NiTcTi2 in Fm-3m, #225 by r2SCAN -> formation energy per atom -0.50 eV atom⁻¹
Ag3VTe4 in P-43m by r2SCAN+rVV10 -> formation energy per atom -0.14 eV atom⁻¹
PbCa3S4 in R-3m, #166 by r2SCAN+rVV10 -> formation energy per atom -2.02 eV atom⁻¹
HoLi3Sb2 in P-3m1, #164 by optB86b-vdW -> formation energy per atom -0.85 eV atom⁻¹
Sn3AgCa3 in Imm2, #44 by r2SCAN -> formation energy per atom -0.59 eV atom⁻¹
walstromite (Ca2BaSi3O9) by r2SCAN+rVV10 -> formation energy per atom -3.33 eV atom⁻¹
ordered Mn2Ga0.5Al2.5 in C2/m, #12 by r2SCAN -> formation energy per atom -0.21 eV atom⁻¹
spinel MgRh2O4 in Fd-3m by r2SCAN -> formation energy per atom -1.51 eV atom⁻¹
CuLuO2 in R-3m, #166 by r2SCAN+U -> formation energy per atom -2.66 eV atom⁻¹
V2MnBaO8 in C2/c, #15 by r2SCAN+U -> formation energy per atom -2.50 eV atom⁻¹
Ga3CaBa3 in P6_3/mmc, #194 by r2SCAN -> formation energy per atom -0.41 eV atom⁻¹
TlPt3As in P4mm, #99 by r2SCAN -> formation energy per atom -0.29 eV atom⁻¹